formula, space group, method, remark, computed band gap [eV]
PuRhIn, P-62m, HSE06, not the ground state, 0.00